Computed values

Formula & Space group & Case & Functional & (0/-1) thermodynamic transition level above the valence band edge [eV] & (0/-1) thermodynamic transition level below the conduction band edge [eV] \\
\hline
Sr3Mg2Cu2As4 & #164 & copper-on-magnesium antisite defect & HSE & 0.02 & 0.98 \\